First-principles data

1. Hf2Zr2GeSi in C2, no. 5: r²SCAN mean distance from Hf to its 15 nearest neighbours 3.209 Å, mean distance from Zr to its 15 nearest neighbours 3.210 Å